First-principles data

formula, space group, functional, net magnetic moment μ [μB per atom]
cesium titanium chloride (CsTiCl3), C2/m, r2SCAN+U, 0.00